DFT results

Compound  Space group  Theory  Volume [Å³/atom]
BInSb2  R3m  DFT (LDA)  25.1